Computed values

According to r²SCAN+rVV10, a (01-12)-oriented surface of intermetallic Cs2Ag in P-3m1 has an E_surf of 0.13 J m-2.